Calculated properties

compound & symmetry & method & result \\
\hline
C$_{12}$H$_{26}$N$_{2}$O$_{10}$ & No. 2 & r2SCAN+rVV10 & field gradient Vzz (N) 2.06 ×10²¹ V/m²; field gradient's asymmetry (N) 0.41; quadrupole coupling size (N) 1.02 MHz; highest NQR line (N) 0.868 MHz \\
K$_{2}$PdBrCl$_{3}$ & No. 38 & r2SCAN+rVV10 & field gradient Vzz (K) 0.42 ×10²¹ V/m²; field gradient's asymmetry (K) 0.59; quadrupole coupling size (K) 0.614 MHz; highest NQR line (K) 0.324 MHz; field gradient Vzz (Br) 39.8 ×10²¹ V/m²; field gradient's asymmetry (Br) 0.06 \\
ScAgGa$_{2}$ & No. 62 & r²SCAN & field gradient Vzz (Sc) 0.73 ×10²¹ V/m²; field gradient's asymmetry (Sc) 0.01; quadrupole coupling size (Sc) 3.88 MHz; highest NQR line (Sc) 0.831 MHz; field gradient Vzz (Ag) -0.71 ×10²¹ V/m²; field gradient's asymmetry (Ag) 0.95 \\
Sr$_{3}$Ca$_{4}$Sn$_{3}$N$_{2}$ & No. 65 & r²SCAN & field gradient Vzz (N) 1.63 ×10²¹ V/m²; field gradient's asymmetry (N) 0.93; quadrupole coupling size (N) 0.807 MHz; highest NQR line (N) 0.793 MHz \\
CaMgSnO$_{4}$ & No. 74 & r²SCAN & field gradient Vzz (Ca) 0.29 ×10²¹ V/m²; field gradient's asymmetry (Ca) 0.46; quadrupole coupling size (Ca) 0.284 MHz; highest NQR line (Ca) 0.059 MHz; field gradient Vzz (Mg) -1.32 ×10²¹ V/m²; field gradient's asymmetry (Mg) 0.95 \\
Sr$_{2}$AgGa$_{2}$ & No. 38 & r²SCAN & field gradient Vzz (Ag) 15.1 ×10²¹ V/m²; field gradient's asymmetry (Ag) 0.09 \\
BaTiF5 & C2/c & r2SCAN+U & field gradient Vzz (Ba) -2.43 ×10²¹ V/m²; field gradient's asymmetry (Ba) 0.20; quadrupole coupling size (Ba) 13.9 MHz; highest NQR line (Ba) 6.98 MHz; field gradient Vzz (Ti) -3.56 ×10²¹ V/m²; field gradient's asymmetry (Ti) 0.33 \\
Ba$_{3}$Te$_{2}$S & No. 164 & r2SCAN+rVV10 & field gradient Vzz (Te) 2.68 ×10²¹ V/m²; field gradient's asymmetry (Te) 0.00; field gradient Vzz (S) -1.10 ×10²¹ V/m²; field gradient's asymmetry (S) 0.00; quadrupole coupling size (S) 1.84 MHz; highest NQR line (S) 0.920 MHz \\